DFT results

With HSE06-D3(BJ)//r²SCAN+rVV10, we obtain for the etch step (*Si)SiCl3 + HCl(g) → *SiH + SiCl4(g) (HCl breaking the last Si-Si back bond; once the site has reacted with 2 HCl) on Si(111) with one H on each top Si atom (surface unit cell of 1.15 nm²) (remark: r2SCAN+rVV10 missed its lab check on barriers; a higher saddle may lie on the way; other bonds change too) an activation barrier (from the adsorbed state) of 1.86 eV, a transition-state energy (relative to the separated reactants) of 1.65 eV, a reverse barrier (from the adsorbed products) of 2.37 eV and an overall barrier (largest rise from any state to a later one, desorption included) of 1.86 eV.

With rev-vdW-DF2//r²SCAN+rVV10, we obtain for the reaction N-GaEt2* + NH3 → N-GaEt(NH2)* + C2H6 (co-reactant's ligand exchange; following N-H* + GaEt3 → N-GaEt2* + C2H6; the grafted Ga is bonded to one N and one NH2 of the surface) on β-Si₃N₄(0001) with mixed NH₂ (6.0 per nm²) and NH (6.0 per nm²) termination (surface cell area 1.50 nm²) (remark: r2SCAN+rVV10 missed its lab check on barriers) an activation barrier (from the adsorbed state) of 1.48 eV, a transition-state energy (relative to the separated reactants) of 1.07 eV and a reverse barrier (from an intermediate) of 2.32 eV.

Calculations on the etch step SF6(g) → F (on 1 Al) + SF5 (on 2 Ru), where the SF5 is held only through its F, with no bond from its S to the surface (SF6 breaking its S-F bond) on clean RuAl(110) (surface unit cell of 1.00 nm²) with r²SCAN+rVV10 (remark: not checked against measurements; r2SCAN+rVV10's magnetism here may be an artefact) yield an activation barrier (from the adsorbed state) of 0.31 eV, a transition-state energy (relative to the separated reactants) of 0.03 eV, a reverse barrier of 3.01 eV and an overall barrier (largest rise from any state to a later one) of 0.31 eV.

With r²SCAN+rVV10, we obtain for the reaction C2H5* → H* + C2H4(g) (β-hydride elimination; the group's β H atom goes to a surface Ga atom that is two bonds from its site) at two bonded surface atoms (Ga-C2H5 and bare As) on otherwise clean GaAs(111)A-2×2 (1.66 nm² cell) (remark: not checked against measurements) an activation barrier of 1.74 eV and a reverse barrier (from the adsorbed products) of 0.67 eV.

With ωB97M-V//r²SCAN+rVV10, we obtain for the reaction O-H* + SiMe3(NMe2) → O-SiMe3* + HNMe2 (first ligand exchange) on α-quartz SiO2(0001) with 9.7 geminal silanols per nm² (surface cell area 1.44 nm²) (remark: r2SCAN+rVV10 missed its lab check on barriers) an activation barrier (from the adsorbed state) of 0.28 eV, a transition-state energy (relative to the separated reactants) of -0.41 eV, a reverse barrier (from the adsorbed products) of 0.80 eV and an overall barrier (largest rise from any state to a later one, desorption included) of 0.35 eV.

With r²SCAN+rVV10, we obtain for the reaction O-H* + O-WCl4* → (O)2WCl3* + HCl (later ligand exchange; following O-H* + WCl5 → O-WCl4* + HCl; the grafted W is bonded to one O of the surface) on (0001)-oriented α-Al₂O₃ with a hydroxylated surface, 15.3 bridge-bonded OH per nm² (surface cell area 1.37 nm²) (remark: this method missed its lab check on barriers) an activation barrier of 0.59 eV and a reverse barrier (from the adsorbed products) of 0.51 eV.

Calculations on the reaction [C6H5N]H* + MoO2Cl2 → [C6H5N]MoO2Cl* + HCl at a full inhibitor layer of aniline (bound by aniline → C6H6N* + ½ H2; 2.6 per nm²) on clean molybdenum (110) surface (1.54 nm² surface unit cell) with optB88-vdW//r²SCAN+rVV10 (remark: not checked against measurements; the adsorbed precursor is ionized, so this holds only at about one per cell) yield an activation barrier (from the adsorbed state) of 1.64 eV.

Calculations on the ligand transfer F* + HCl → Cl* + HF, which hands Cl to a top Hf atom (originally bonded to 6 F) on amorphous HfF4 (1.39 nm² cell) with r²SCAN+rVV10 (remark: this method missed its lab check on barriers; one site of one small amorphous model) yield an activation barrier (from the adsorbed state) of 0.31 eV, a transition-state energy (relative to the separated reactants) of -0.26 eV, a reverse barrier (from the adsorbed products) of 0.20 eV and an overall barrier (largest rise from any state to a later one, desorption included) of 0.76 eV.

Calculations on the reaction O-H* + SiMe3(NMe2) → O-SiMe3* + HNMe2 (first ligand exchange) on 4H-SiC(0001), with one OH on each top Si atom (surface cell area 0.98 nm²) with ωB97M-V//r²SCAN+rVV10 with a CCSD(T) cluster correction (remark: r2SCAN+rVV10 missed its lab check on barriers; on the hexagonally stacked one of this polytype's two terraces) yield an activation barrier (from the adsorbed state) of 1.69 eV, a transition-state energy (relative to the separated reactants) of 1.03 eV, a reverse barrier (from the adsorbed products) of 2.18 eV and an overall barrier (largest rise from any state to a later one, desorption included) of 1.69 eV.

Calculations on the reaction Mo(cht)(CO)3 → C10H7MoO3* + H* (by C-H scission; Mo(cht)(CO)3 = tricarbonyl(cycloheptatriene)molybdenum) on clean tungsten (110) surface (1.13 nm² surface unit cell) with optB88-vdW//r²SCAN+rVV10 (remark: r2SCAN+rVV10 missed its lab check on barriers; the adsorbed molecule has a nearly broken bond) yield an activation barrier (from the adsorbed state) of 0.61 eV.

Calculations on the reaction Si-N + H2O → Si-OH + H-N of one molecule with one Si-N bond in a-SiBCN (8 at.% H, Si₂₈B₂₄N₅₄C₈H₁₀ supercell) (average of 3 typical bonds) with r²SCAN+rVV10 (remark: barely checked against measurements; the glass is a bond-switching model; this glass's gap and easiest reactions may be those of defects; probably about 0.2 eV too low, to judge by coupled cluster on molecules; many such bonds gave no path; at some sites the attacked bond doesn't fully break; at some sites it includes the molecule's move from another atom, where it may react more easily) yield an activation barrier (from the molecule's lowest state beside the bond) of 1.57 eV.

With rev-vdW-DF2//r²SCAN+rVV10, we obtain for the reaction N-H* + MoF6 → N-MoF5* + HF on a-Si₂N₂O with mixed termination (1.7 NH₂ + 3.4 OH + 3.4 NH per nm²) (1.18 nm² surface unit cell) (remark: r2SCAN+rVV10 missed its lab check on barriers; includes a surface proton's move; its edge-sharing tetrahedra may be unusually reactive; one patch of a glass that a learned potential made; the slab has a lower form) an activation barrier (from the adsorbed state) of 1.08 eV.

With optB88-vdW//r²SCAN+rVV10, we obtain for the reaction [C5H9O2]* + MoCl5 → Cl* + [C5H9O2]MoCl4* at a full inhibitor layer of pivalic acid (bound by tBuCOOH → C5H9O2* + ½ H2; 3.9 per nm²), less one molecule per cell, on clean TiN(100) (1.78 nm² surface unit cell) (remark: not checked against measurements; from a constrained structure, not a true saddle; the adsorbed precursor is ionized, so this holds only at about one per cell) an activation barrier (from the adsorbed state) of 2.81 eV.

With HSE06-D3(BJ)//r²SCAN+rVV10, we obtain for the ligand transfer O* + Hacac → O-H* + acac*, which hands acac to a top Ti atom (originally bonded to 5 O) on bare rutile TiO2(110) (1.15 nm² cell) (remark: not checked against measurements; sensitive to the slab's thickness) an activation barrier (from the adsorbed state) of 0.36 eV, a transition-state energy (relative to the separated reactants) of -1.33 eV, a reverse barrier of 0.98 eV and an overall barrier (largest rise from any state to a later one) of 0.36 eV.

Calculations on the etch step CH3F(g) → CH3 (on 1 Al and 2 Ni) + F (on 1 Al) (CH3F breaking its C-F bond) on bare NiAl(110) (0.92 nm² cell) with rev-vdW-DF2//r²SCAN+rVV10 (remark: not checked against measurements) yield an activation barrier (from the adsorbed state) of 0.70 eV, a transition-state energy (relative to the separated reactants) of 0.46 eV, a reverse barrier of 1.92 eV and an overall barrier (largest rise from any state to a later one) of 0.70 eV.

With optB88-vdW//r²SCAN+rVV10, we obtain for the reaction O-H* + Ru(C6H6)(chd) → O-Ru(chd)(C6H6·H)* (Ru(C6H6)(chd) = (benzene)(1,3-cyclohexadiene)ruthenium) on a-HfO₂ (6.7 OH/nm²) (1.19 nm² surface unit cell) (remark: r2SCAN+rVV10 missed its lab check on barriers; a lower path may exist; one patch of a glass that a learned potential made) an activation barrier (from the adsorbed state) of 1.81 eV and a transition-state energy (relative to the separated reactants) of 0.47 eV.

With RPBE//r²SCAN+rVV10, we obtain for the reaction SiH4(g) → SiH3* + H* (dissociative adsorption) at the two atoms of one dimer (bare Si and bare Si) on clean Si(001)-2×1 with a single Sn atom at the nearest non-bonded equivalent surface site (surface cell area 2.36 nm²) (remark: r2SCAN+rVV10 missed its lab check on barriers) an activation barrier (from the adsorbed state) of 0.29 eV, a transition-state energy (relative to the separated reactants) of 0.35 eV, a reverse barrier of 1.98 eV and an overall barrier (largest rise from any state to a later one) of 0.35 eV.

With rev-vdW-DF2//r²SCAN+rVV10, we obtain for the etch step *PH + HF(g) → F (on 2 In) + *PH-H (HF splitting its H-F bond) on InP(100)-(2×2), ending in P dimers with one H each (surface unit cell of 1.39 nm²) (remark: not checked against measurements) an activation barrier (from the adsorbed state) of 0.58 eV, a transition-state energy (relative to the separated reactants) of 0.25 eV and a reverse barrier of 0.77 eV.

With optB88-vdW//r²SCAN+rVV10, we obtain for the reaction RuCp2 → C10H9Ru* + H* (by C-H scission; RuCp2 = bis(cyclopentadienyl)ruthenium) on native copper oxide modeled as Cu₂O(100) with 5.6 bridging OH nm⁻² (1.43 nm² surface unit cell) (remark: r2SCAN+rVV10 missed its lab check on barriers; a higher saddle may lie on the way) an activation barrier (from the adsorbed state) of 1.68 eV and a transition-state energy (relative to the separated reactants) of 0.82 eV.

With r²SCAN+rVV10, we obtain for the reaction Si-H + H2O → Si-OH + H2 of one molecule with one Si-H bond in amorphous hydrogenated silicon carbonitride (a-SiCN:H) containing 21 at.% hydrogen (Si₄₆N₃₂C₂₆H₂₈ model) (for the bond with the lowest-energy transition state found) (remark: barely checked against measurements; the glass is a bond-switching model; this glass's gap and easiest reactions may be those of defects; probably about 0.2 eV too low, to judge by coupled cluster on molecules) an activation barrier (from the molecule's lowest state beside the bond) of 1.45 eV.

With PBE0-D3(BJ) on r²SCAN+rVV10 geometries, we obtain for the reaction Al-O + H2O → Al-OH + H-O of one molecule with one Al-O bond in HfAl₂O₅ (amorphous) (for cleavage of one typical Al–O bond of length 1.77 Å, Al center bound to 4 O, departing O bound to 2 Al and 1 Hf, angles at O of 113° and 142° to the bond) (remark: barely checked against measurements; a learned potential made the glass; other bonds change too; probably about 0.2 eV too low, to judge by coupled cluster on molecules; the search is unsure in glasses with a metal; includes the molecule's move from another atom, where it may react more easily; the attacked bond doesn't fully break; a higher saddle may lie on the way) an activation barrier (from the molecule's lowest state beside the bond) of 0.87 eV.

Calculations on the reaction H* + H* → H2(g) (recombinative desorption) at the two atoms of one dimer (Si-H and Si-H) on Si(001)-(2×1):H with one Ge atom at the nearest non-bonded equivalent top-layer site to the reaction site (surface cell area 2.36 nm²) with HSE06-D3(BJ)//r²SCAN+rVV10 with a CCSD(T) cluster correction (remark: r2SCAN+rVV10 missed its lab check on barriers) yield an activation barrier of 2.88 eV and a reverse barrier (from the adsorbed products) of 0.73 eV.

With RPBE//r²SCAN+rVV10, we obtain for the reaction O-H* + InMe3 → O-InMe2* + CH4 (first ligand exchange) on OH-covered bixbyite In₂O₃(111), bridging OH site density 3.4 per nm² (surface cell area 1.78 nm²) (remark: r2SCAN+rVV10 missed its lab check on barriers) an activation barrier (from the adsorbed state) of 0.44 eV, a transition-state energy (relative to the separated reactants) of 0.43 eV, a reverse barrier (from an intermediate) of 1.21 eV and an overall barrier (largest rise from any state to a later one, desorption included) of 0.47 eV.

With r²SCAN+rVV10, we obtain for the reaction Cl* + H* → HCl(g) (recombinative desorption) at two bonded surface atoms (Ge-Cl and Ge-H) on otherwise H-covered Ge(110) (1.36 nm² cell) (remark: this method missed its lab check on barriers) an activation barrier of 2.00 eV, a reverse barrier (from the adsorbed products) of 0.14 eV and an overall barrier (largest rise from any state to a later one, desorption included) of 2.13 eV.

Calculations on the reaction N-H* + AlBr3 → N-AlBr2* + HBr (first ligand exchange) on AlN(101̄0) passivated with NH₂ on Al and H on N, one on each top-layer atom (surface cell area 0.93 nm²) with RPBE//r²SCAN+rVV10 (remark: r2SCAN+rVV10 missed its lab check on barriers) yield an activation barrier (from the adsorbed state) of 0.49 eV, a transition-state energy (relative to the separated reactants) of -0.46 eV, a reverse barrier (from the adsorbed products) of 0.54 eV and an overall barrier (largest rise from any state to a later one, desorption included) of 0.70 eV.